Calculations on tetragonal TiGeTe [P4/nmm] with r2SCAN+rVV10 yield a mean Ti Bader volume of 11.0 Å³, a mean Ge Bader volume of 18.5 Å³ and a mean Te Bader volume of 32.8 Å³.
Calculations on tetragonal Ti8FeCu3 intermetallic [P4/mmm] with r2SCAN meta-GGA yield a mean Ti Bader volume of 13.1 Å³, a mean Fe Bader volume of 17.4 Å³ and a mean Cu Bader volume of 18.1 Å³.
Calculations on triclinic Cs6Pb2O5 (cesium lead oxide) [P-1] with r2SCAN+rVV10 yield a mean Cs Bader volume of 35.4 Å³, a mean Pb Bader volume of 32.2 Å³ and a mean O Bader volume of 17.3 Å³.
With r2SCAN meta-GGA, we obtain for Fe3Co5 [I4mm] a mean Fe Bader volume of 11.0 Å³ and a mean Co Bader volume of 11.4 Å³.